triclinic ordered In₀.₂₅Ga₀.₇₅N (P1) | MACE-MPA-0 (machine-learned potential) | V/N 12.6 A^3/atom
trigonal GaAl₂P₃ (P3m1), (11-20) slab, film 3.9 angstroms in thickness | PET-OMAD-S+D3(BJ) (machine-learned potential) | surface energy per unit area 1.07 J m-2
monoclinic Fe₄Ni (C2/m), (100) slab, film 5.7 angstroms in thickness | DFT (PBEsol) | mean distance to the closest neighbouring atom 2.374 Å | extent of the slab's atomic coordinates along the surface normal 4.676 Å | shortest interatomic distance 2.338 Å
tetragonal PtPdSi (I-4m2), silver substitutional on palladium (Ag_Pd), substitution level 1/8 | DFT (PBE) | ΔE_sub 1.62 eV
rhombohedral ordered AlP₀.₅As₀.₅ (R3m), magnesium substitutional on aluminum (Mg_Al) (next to 3 As and 1 P), biaxial ε∥ = +0.5% in (0001) ({111} in cubic indices), 1/14 substitution | PBE+D3 | ΔE_sub 0.89 eV
Ga6N3AsP2 (P31m) | DFT (PBE) | electronic density of states near the Fermi level (within about 0.4 eV) 0.097 states/eV per atom
tetragonal MgHg₂ (I4/mmm), (110) slab, film 10.8 angstroms in thickness | DFT (PBEsol) | mean distance to the closest neighbouring atom 2.919 Å | extent of the slab's atomic coordinates along the surface normal 8.357 Å | shortest interatomic distance 2.917 Å
Cs2LiInCl6 (Fm-3m) | MACE-MPA-0 (machine-learned potential) | ΔEf -1.77 eV per atom